First-principles data

Formula  Symmetry  Case  Functional  Result
copper manganese tantalum selenide (Cu6MnTaSe8)  No. 216  at 300 K  r2SCAN  phonon thermal conductivity 5.5 W/mK; isotopically pure lattice thermal conductivity 5.6 W/mK; lattice thermal conductivity κ_L for 100 nm grains 2.3 W/mK; thermal diffusivity due to phonons 3.1 mm²/s; isochoric heat capacity per unit volume 1.75 MJ/(m³ K); anharmonic phonon linewidth as a percentage of phonon frequency (weighted by heat capacity) 2.8
Cd3TeSe2  No. 43  at 300 K  r2SCAN+rVV10  lattice thermal conductivity along the a axis 2.6 W/mK; b-direction phonon thermal conductivity k_ph 2.7 W/mK; LTC along the c-axis 2.9 W/mK